Calculated properties

hydroxylated monoclinic HfO2(-111), with 2.3 terminal OH and 2.3 bridging OH per nm², band of the C-C stretch of CH2 bonded to C and Si (mixed with the C-C stretch of CH3 bonded to C; rock of CH3 bonded to C; the lower in wavenumber of 2 such; one mode per cell) at the reacting site after the step O-H* + Si(nPr)Cl3 → O-Si(nPr)Cl2* + HCl, 1.3 nm² cell by r2SCAN+rVV10 (remark: the product may have lower forms) -> average bond length for the stretching mode 1.529 Å, longitudinal interatomic force constant (Cartesian IFC) of the bond 16.8 eV/Å², relative contribution of the named vibration to the band 31 %
hydroxylated (101) face of α-cristobalite SiO$_2$ with 4.9 OH nm⁻² present as single silanols, band of the O-H stretch of weakly hydrogen-bonded OH bonded to Hf and Si (one mode per cell) at the reacting site after the step O-HfI3* + NH3 → O-HfI2(NH2)* + HI (earlier: HfI4 binds at O-H and loses I as HI), 1.6 nm² cell by rev-vdW-DF2 (remark: the product may have lower forms) -> average bond length for the stretching mode 0.982 Å
amorphous InGaZnO$_4$ surface model (OH coverage = 6.9 nm⁻²), band of the O-H stretch of OH bonded to Ga (one mode per cell) at the reacting site before the step O-AlCl2* + H2O → O-AlCl(OH)* + HCl (earlier: AlCl3 monomer binds at O-H and loses Cl as HCl), 1.2 nm² cell by GGA-PBEsol (remark: one small patch, and a learned potential made the glass) -> average bond length for the stretching mode 0.972 Å
H–Si(100)(2×1) with one Si–H bond per dimer atom, band of the C-C stretch of CH3 bonded to C (mixed with the rock of CH3 bonded to C; the 2nd highest in wavenumber of 3 such; one mode per cell) at the reacting site after the step Si-H* + Mo(NtBu)2(NMe2)2 → Si-Mo(NtBu)2(NMe2)* + HNMe2, 1.2 nm² cell by GGA-PBEsol (remark: the product may have lower forms) -> average bond length for the stretching mode 1.532 Å
La$_2$O$_3$(0001) (hexagonal, hydroxylated, 10.0 OH/nm²), band of the O-H stretch of OH bonded to three La (the lower in wavenumber of 2 such; one mode per cell) at the reacting site before the step O-H* + MoO2Cl2 → O-MoO2Cl* + HCl, 1.2 nm² cell by rev-vdW-DF2 (remark: one of several forms of this termination) -> average bond length for the stretching mode 0.975 Å
otherwise clean Si0.75Ge0.25(001)-2×1, band of the Si-Cl stretch of Cl bonded to Si (one mode per cell) at the reacting site before the step Cl* + H* → HCl(g) (at neighbouring atoms of two dimers in one row (Si-Cl and Si-H)), 2.4 nm² cell by GGA-PBEsol -> average bond length for the stretching mode 2.096 Å
bare molybdenum (110) substrate, band of the antisymmetric C-H stretch of CH3 bonded to C (the highest in wavenumber of 3 such; one mode per cell) at the reacting site after the step ZnEt2 → ZnEt* + Et*, 1.1 nm² cell by r2SCAN+rVV10 (remark: the product may have lower forms) -> average bond length for the stretching mode 1.092 Å, longitudinal interatomic force constant (Cartesian IFC) of the bond 30.5 eV/Å²
β-Si$_3$N$_4$(0001) surface terminated with 6.0 NH$_2$ and 6.0 NH per nm², band of the N-H stretch of NH bonded to two Si (one mode per cell) at the reacting site after the step N-H* + HfCl4 → N-HfCl3* + HCl, 1.5 nm² cell by rev-vdW-DF2 (remark: the product may have lower forms) -> average bond length for the stretching mode 1.023 Å
bare iridium (111) substrate, band of the symmetric Ir-Si stretch of SiH2 bonded to three Ir (mixed with the rock of SiH2 bonded to three Ir; bend of IrH bonded to 9 Ir and Si; one mode per cell) at the reacting site before the step SiH3* → SiH2* + H* (earlier: SiH4 dissociates at its bond to H), 1.0 nm² cell by rev-vdW-DF2 (remark: one H had left the Si atom beforehand, which the equation doesn't show) -> average bond length for the stretching mode 2.354 Å
hydroxylated α-Al$_2$O$_3$(0001) surface with 15.3 bridging OH groups per nm², band of the O-H stretch of weakly hydrogen-bonded OH bonded to two Al (3 modes per cell) at the reacting site after the step O-H* + HfBr4 → O-HfBr3* + HBr, 1.4 nm² cell by r2SCAN+rVV10 (remark: the product may have lower forms) -> average bond length for the stretching mode 0.965 Å, longitudinal interatomic force constant (Cartesian IFC) of the bond 46.8 eV/Å², H···Br hydrogen-bond length 2.39 Å
Ge(110) with adsorbed H covering the rest of the surface, band of the Ge-P stretch of PH2 bonded to Ge (one mode per cell) at the reacting site after the step PH3(g) → PH2* + H* (at two bonded surface atoms (bare Ge and bare Ge)), 1.4 nm² cell by GGA-PBEsol (remark: another conformer than in r2SCAN+rVV10; the product may have lower forms) -> average bond length for the stretching mode 2.339 Å